DFT results

Task: estimate the LDA result for a neutral magnesium interstitial ($\mathrm{Mg_{i}}$) in ordered MgTe$_{0.5}$S$_{0.5}$ in P$\bar{4}$m2 (32-atom host supercell, chemical potentials taken from the elemental phases) (remark: doubtful: it includes the strain energy of another functional's geometry).
Answer: defect formation energy 2.06 eV

Task: estimate the PET-OMat-S (machine-learned potential) result for the neutral nitrogen vacancy (VN) (next to 2 Cr and 4 Ti) in CrTiN$_{2}$ in P4/mmm (32-atom host supercell, chemical potentials taken from the elemental phases).
Answer: defect formation energy 1.78 eV

Task: estimate the MACE-MPA-0 (machine-learned potential) result for a neutral C-on-N antisite in NbWCN in Pmm2 (32-atom cell, from the pure elements).
Answer: defect formation energy 1.06 eV

Task: estimate the SCAN result for a neutral oxygen vacancy (V_O) (next to 1 Tc) in tetragonal Ag₂ReTcO₈ in I4̄ (24-atom cell, chemical potentials of the pure elements) (remark: doubtful: it includes the strain energy of another functional's geometry).
Answer: defect formation energy 3.59 eV

Q: What does LDA give for the neutral germanium vacancy (VGe) (site 2 of 2) in SnGe$_{2}$S$_{3}$ in P3m1 (24-atom host supercell, chemical potentials taken from the elemental phases)?
A: The defect formation energy is 0.71 eV.

Q: What does PET-MAD-S 1.6 (machine-learned potential) give for the neutral selenium vacancy (VSe) (site 2 of 4) in CdPbSe$_{2}$ in P3m1 (32-atom host supercell, chemical potentials taken from the elemental phases) (remark: doubtful: it includes the strain energy of another functional's geometry)?
A: The defect formation energy is 2.74 eV.

Task: estimate the PBE result for the neutral antimony vacancy (VSb) (site 3 of 4) in Ga$_{3}$PSb$_{2}$ in P3m1 (36-atom host supercell, chemical potentials taken from the elemental phases).
Answer: defect formation energy 2.08 eV

Q: What does PET-MAD-S 1.6 (machine-learned potential) give for the neutral copper vacancy (VCu) in marshite (copper iodide) (32-atom supercell, Cu-rich conditions)?
A: The defect formation energy is -0.60 eV.

Q: What does SevenNet-0 (machine-learned potential) give for a neutral lanthanum interstitial ($\mathrm{La_{i}}$) in Pt$_{2}$LaSi$_{2}$ in I4/mmm (25-atom host supercell, chemical potentials taken from the elemental phases)?
A: The defect formation energy is 4.24 eV.

Q: What does SevenNet-0+D3(BJ) (machine-learned potential) give for a neutral germanium-on-silicon antisite (GeSi) (site 2 of 2) in ordered Ge$_{0.25}$Si$_{0.75}$O$_{2}$ in Cmmm (24-atom host supercell, chemical potentials taken from the elemental phases)?
A: The defect formation energy is 3.28 eV.

Q: What does PBEsol give for a neutral sulfur-on-aluminum antisite (SAl) in Al$_{2}$S$_{3}$ (aluminium sulfide) in R$\bar{3}$c (30-atom supercell, S-rich conditions)?
A: The defect formation energy is 2.22 eV.

Task: estimate the revTPSS result for a neutral silicon-on-germanium antisite (SiGe) in Sn$_{2}$GeSiO$_{8}$ in P2/m (48-atom host supercell, chemical potentials taken from the elemental phases) (remark: doubtful: it includes the strain energy of another functional's geometry).
Answer: defect formation energy -2.78 eV

Task: estimate the MACE-MPA-0 (machine-learned potential) result for the neutral carbon vacancy (VC) (next to 4 Ta) in TaSiC$_{2}$ in P3m1 (32-atom host supercell, chemical potentials taken from the elemental phases).
Answer: defect formation energy 0.73 eV

Q: What does MACE-MPA-0 (machine-learned potential) give for the neutral yttrium vacancy (VY) in AlB2-type yttrium diboride (24-atom supercell, Y-rich conditions)?
A: The defect formation energy is 3.71 eV.

Q: What does SevenNet-0+D3(BJ) (machine-learned potential) give for the neutral oxygen vacancy (VO) in spinel cadmium indate in Fd$\bar{3}$m (28-atom host supercell, chemical potentials taken from the elemental phases)?
A: The defect formation energy is 3.97 eV.

Task: estimate the PBEsol result for a neutral monovacancy (VC) (site 1 of 2) in hexagonal graphite (carbon) (biaxially strained by +3% in the (0001) plane, supercell of 48 atoms, pure-element chemical potentials) (remark: doubtful: it includes the strain energy of another functional's geometry).
Answer: defect formation energy 8.40 eV

Q: What does PET-OMAD-S (machine-learned potential) give for the neutral molybdenum vacancy (VMo) in 2H-molybdenum ditelluride in P6$_{3}$/mmc (24-atom supercell, Mo-rich conditions) (remark: doubtful: it includes the strain energy of another functional's geometry)?
A: The defect formation energy is 2.73 eV.

Task: estimate the PBEsol result for the neutral titanium vacancy (VTi) (site 1 of 3) in TiSiC$_{2}$ in P3m1 (36-atom host supercell, chemical potentials taken from the elemental phases) (remark: doubtful).
Answer: defect formation energy 8.07 eV

Q: What does PBEsol give for the neutral gallium vacancy (VGa) in BiGaZr$_{2}$Te$_{2}$ in P$\bar{4}$m2 (24-atom host supercell, chemical potentials taken from the elemental phases)?
A: The defect formation energy is 0.65 eV.

Q: What does PBEsol give for the neutral ruthenium vacancy (VRu) (site 2 of 3) in Ir$_{5}$Ru$_{3}$ in Amm2 (32-atom supercell, Ir-rich conditions)?
A: The defect formation energy is 1.93 eV.

Q: What does MACE-MPA-0 (machine-learned potential) give for neutral oxygen in an interstitial position ($\mathrm{O_{i}}$) in WC-type niobium nitride (36-atom supercell, Nb-rich conditions)?
A: The defect formation energy is 1.50 eV.

Q: What does PBEsol give for the neutral nitrogen vacancy (VN) (site 2 of 3) in ordered Sc$_{0.8}$In$_{0.2}$N in R$\bar{3}$m (30-atom host supercell, chemical potentials taken from the elemental phases) (remark: doubtful)?
A: The defect formation energy is 1.95 eV.

Q: What does PBE give for the neutral sulfur vacancy (VS) in 2H-tungsten disulfide in P6$_{3}$/mmc (+2.4% biaxial (0001) strain, 24-atom supercell, W-rich conditions) (remark: doubtful: it includes the strain energy of another functional's geometry)?
A: The defect formation energy is 2.00 eV.

Task: estimate the PET-OMat-S+D3(BJ) (machine-learned potential) result for neutral hydrogen in an interstitial position ($\mathrm{H_{i}}$) in ordered In$_{0.875}$Al$_{0.125}$N in P$\bar{4}$2m (32-atom host supercell, chemical potentials taken from the elemental phases).
Answer: defect formation energy 0.54 eV

Q: What does PBE+D3(BJ) give for a neutral S interstitial in SnSSe in P63mc (under +1.6% of biaxial strain in the (0001) plane (on the ordered crystal's own axes), 24-atom cell, from the pure elements)?
A: The defect formation energy is 0.94 eV.

Task: estimate the PBEsol result for a neutral O interstitial in Zn3InAlO6 in R3m (33-atom cell, from the pure elements).
Answer: defect formation energy 1.70 eV

Task: estimate the MACE-MPA-0 (machine-learned potential) result for the neutral nitrogen vacancy (VN) (next to 1 Mo and 3 W) in ordered W$_{0.5}$Mo$_{0.5}$N in P3m1 (36-atom host supercell, chemical potentials taken from the elemental phases).
Answer: defect formation energy 1.83 eV

Q: What does PBEsol give for a neutral Ge vacancy (site 3 of 15) in SnGe15 in P3m1 (48-atom cell, Sn-rich)?
A: The defect formation energy is 2.22 eV.

Task: estimate the SevenNet-0 (machine-learned potential) result for the neutral sulfur vacancy (VS) in galena (lead(II) sulfide) in Fm$\bar{3}$m (32-atom supercell, S-rich conditions).
Answer: defect formation energy 1.48 eV

Task: estimate the PBEsol result for a neutral Cd vacancy in a sheet of CdBr2 (36-atom cell, Br-rich) (remark: doubtful: it includes the strain energy of another functional's geometry).
Answer: defect formation energy 1.76 eV

Q: What does PBE give for the neutral silicon vacancy (VSi) (site 2 of 7) in SnSi$_{11}$ in R3 (24-atom supercell, Si-rich conditions) (remark: doubtful: it includes the strain energy of another functional's geometry)?
A: The defect formation energy is 2.52 eV.

Q: What does MACE-MPA-0 (machine-learned potential) give for a neutral O vacancy (site 2 of 3) in Ta2O5 in Cmmm (28-atom cell, Ta-rich)?
A: The defect formation energy is 1.41 eV.